Simulation summary

## gaseous BiMe2⁻, anion of: dimethylbismuth
ωB97M-V//ωB97X-D3(BJ) results
spin degeneracy of the electronic ground state: 1

## gaseous IrBr(CO)2, name: bromodicarbonyliridium
ωB97M-V//ωB97X-D3(BJ) results
spin degeneracy of the electronic ground state: 1

## gaseous Co(OH)⁺, cation of: hydroxocobalt
ωB97M-V//ωB97X-D3(BJ) results
spin degeneracy of the electronic ground state: 4

## gaseous BiI2⁻, anion of: bismuth diiodide
ωB97M-V//ωB97X-D3(BJ) results
spin degeneracy of the electronic ground state: 3

## gaseous Ru(PF3)3, name: tris(trifluorophosphine)ruthenium
ωB97M-V//ωB97X-D3(BJ) results
remark: a ground state's spin is unsure
spin degeneracy of the electronic ground state: 1

## gaseous NiCl(OH)⁻, anion of: chloro(hydroxo)nickel
ωB97M-V//ωB97X-D3(BJ) results
spin degeneracy of the electronic ground state: 2

## gaseous CuH(dmap)⁺, rearranged, cation of: (1-dimethylamino-2-propoxo)hydridocopper
ωB97M-V//ωB97X-D3(BJ) results
spin degeneracy of the electronic ground state: 1

## gaseous Ir(hfac)(chd), chd: 1,3-cyclohexadiene, hfac: hexafluoroacetylacetonato
ωB97M-V//PBE0-D3(BJ) results
ground-spin-state multiplicity: 1

## gaseous TaF⁺, cation of: tantalum monofluoride
ωB97M-V//ωB97X-D3(BJ) results
spin degeneracy of the electronic ground state: 4

## gaseous RhF2
ωB97M-V//PBE0-D3(BJ) results
ground-spin-state multiplicity: 4

## gaseous TaCl3(OEt)⁻, anion of: trichloro(ethoxo)tantalum
ωB97M-V//ωB97X-D3(BJ) results
remark: spin-contaminated
spin degeneracy of the electronic ground state: 1

## gaseous Ti(NMe2)
ωB97M-V//PBE0-D3(BJ) results
ground-spin-state multiplicity: 4

## gaseous CaCl⁻, anion of: calcium monochloride
ωB97M-V//ωB97X-D3(BJ) results
spin degeneracy of the electronic ground state: 1

## gaseous AlCl(OtBu)⁻, anion of: (tert-butoxo)chloroaluminium
ωB97M-V//ωB97X-D3(BJ) results
spin degeneracy of the electronic ground state: 1

## gaseous Pt(MeCp)2
ωB97M-V//PBE0-D3(BJ) results
ground-spin-state multiplicity: 1

## gaseous ZrCp2Cl⁻, anion of: chlorobis(cyclopentadienyl)zirconium
ωB97M-V//ωB97X-D3(BJ) results
remark: a ground state's spin is unsure
spin degeneracy of the electronic ground state: 1

## gaseous ReO2Cl2⁺, cation of: dichlorodioxorhenium
ωB97M-V//ωB97X-D3(BJ) results
spin degeneracy of the electronic ground state: 1

## gaseous Ru(OH)2⁺, cation of: dihydroxoruthenium
ωB97M-V//ωB97X-D3(BJ) results
remark: a ground state's spin is unsure
spin degeneracy of the electronic ground state: 4

## gaseous Hf(OH)⁺, cation of: hydroxohafnium
ωB97M-V//ωB97X-D3(BJ) results
remark: spin-contaminated
spin degeneracy of the electronic ground state: 1

## gaseous W(SiH3)Br4
ωB97M-V//ωB97X-D3(BJ) results
ground-state spin degeneracy 2S+1: 2

## gaseous ReO2(OMe), name: methoxodioxorhenium
ωB97M-V//ωB97X-D3(BJ) results
spin degeneracy of the electronic ground state: 1

## gaseous Nb(OEt)4⁻, anion of: tetraethoxoniobium
ωB97M-V//ωB97X-D3(BJ) results
spin degeneracy of the electronic ground state: 1

## gaseous Pd(allyl)H⁺, rearranged, cation of: (allyl)hydridopalladium
ωB97M-V//ωB97X-D3(BJ) results
spin degeneracy of the electronic ground state: 2

## gaseous Cu(dmap)2, dmap: 1-dimethylamino-2-propoxo
ωB97M-V//PBE0-D3(BJ) results
ground-spin-state multiplicity: 2

## gaseous CoHCl(CO)3
ωB97M-V//ωB97X-D3(BJ) results
ground-state spin degeneracy 2S+1: 2

## gaseous OsI4, name: osmium tetraiodide
ωB97M-V//ωB97X-D3(BJ) results
spin degeneracy of the electronic ground state: 1

## gaseous Ni(dmamp)⁺, cation of: (1-dimethylamino-2-methyl-2-propoxo)nickel
ωB97M-V//ωB97X-D3(BJ) results
spin degeneracy of the electronic ground state: 3

## gaseous FeS, name: iron monosulfide
ωB97M-V//ωB97X-D3(BJ) results
spin degeneracy of the electronic ground state: 5

## gaseous NbF3, name: niobium trifluoride
ωB97M-V//ωB97X-D3(BJ) results
remark: a ground state's spin is unsure
spin degeneracy of the electronic ground state: 3

## gaseous Ge(vinyl), name: vinylgermanium
ωB97M-V//ωB97X-D3(BJ) results
spin degeneracy of the electronic ground state: 2

## gaseous [NiI2]2
ωB97M-V//PBE0-D3(BJ) results
remark: spin-contaminated; a ground state's spin is unsure
ground-spin-state multiplicity: 1

## gaseous IrOCl2⁺, cation of: dichlorooxoiridium
ωB97M-V//ωB97X-D3(BJ) results
spin degeneracy of the electronic ground state: 1